Compound & Space group & Theory & Remark & Mixing energy relative to GaAs and GaSb in the P63mc structure [meV atom⁻¹] \\
\hline
ordered GaSb$_{0.5}$As$_{0.5}$ & Cm, No. 8 & rev-vdW-DF2 & doubtful: it includes the strain energy of another functional's geometry & 29.00 \\